Calculated properties

When Ni2 Pd1 Zn3 in P4/mmm is calculated with r2SCAN, the formation energy from the elements is -0.35 eV atom⁻¹.
We ran PBEsol on CsCl3 in R-3m and found that its formation energy from the elements is -1.14 eV atom⁻¹.
We ran PBEsol on Al1 Cd1 Sb1 Se1 in R3m and found that its formation energy from the elements is -0.37 eV atom⁻¹.
When As2 Bi2 S1 Te5 in R3m is calculated with rVV10, the formation energy from the elements is -0.13 eV atom⁻¹.
We ran N12 on In3 N2 P1 in I-4m2 and found that its formation energy from the elements is 0.19 eV atom⁻¹.
When Cu2Ga2SO3 in Cm is calculated with r2SCAN, the formation energy from the elements is -1.11 eV atom⁻¹.
We ran HSE06+D3(BJ) on Al2 Ba1 O6 Sn1 in P-3m1 (remark: doubtful: it includes the strain energy of another functional's geometry) and found that its formation energy from the elements is -2.40 eV atom⁻¹.
When Bi1 Pt1 Sb1 Zr6 in P-6 is calculated with HSE06, the formation energy from the elements is -0.76 eV atom⁻¹.
We ran vdW-DF3-opt2 on Ga2 S3 Se1 Tl2 in R3m (remark: doubtful: it includes the strain energy of another functional's geometry) and found that its formation energy from the elements is -0.38 eV atom⁻¹.
We ran r2SCAN on KNaCa2Cl2Br4 in Amm2 and found that its formation energy from the elements is -2.35 eV atom⁻¹.
When B2 Mo1 Ti2 in P4/mbm is calculated with r2SCAN, the formation energy from the elements is -0.73 eV atom⁻¹.
When Hf2 In1 N1 in R-3m is calculated with rVV10, the formation energy from the elements is -0.97 eV atom⁻¹.
We ran PBEsol on Ca1 N4 Sr1 Zr2 in P4mm and found that its formation energy from the elements is -1.43 eV atom⁻¹.
When As2 La3 S1 in Immm is calculated with r2SCAN, the formation energy from the elements is -2.08 eV atom⁻¹.
We ran r2SCAN on Ga1 Rh7 in Fm-3m and found that its formation energy from the elements is -0.18 eV atom⁻¹.
When Ga2 Ge1 Ru2 in P-3m1 is calculated with HSE06, the formation energy from the elements is -0.30 eV atom⁻¹.
We ran r2SCAN on As1 Ge1 Ti1 in P4/nmm and found that its formation energy from the elements is -0.59 eV atom⁻¹.
We ran PBEsol on N1 Sc6 Sn2 in Fm-3m and found that its formation energy from the elements is -0.92 eV atom⁻¹.
When Ba3 Cd1 Rh6 Zn2 in C2/m is calculated with PBEsol (remark: doubtful: it relaxed to a cell whose proportions differ from the given one's by over 8%), the formation energy from the elements is -0.20 eV atom⁻¹.
When Cd1 Pb2 S4 Sn1 in R-3m is calculated with PET-OMat-S (machine-learned potential), the formation energy from the elements is -0.50 eV atom⁻¹.
We ran r2SCAN on In2 Mg6 Sr1 in P4/mmm and found that its formation energy from the elements is -0.20 eV atom⁻¹.
We ran LDA on Ba1 Bi1 Se3 in C2/m and found that its formation energy from the elements is -1.03 eV atom⁻¹.
We ran r2SCAN on In1 Lu1 O6 Zn3 in R3m and found that its formation energy from the elements is -2.05 eV atom⁻¹.
We ran SevenNet-0+D3(BJ) (machine-learned potential) on Ga1 H1 Rb1 Sb1 in P3m1 and found that its formation energy from the elements is -0.38 eV atom⁻¹.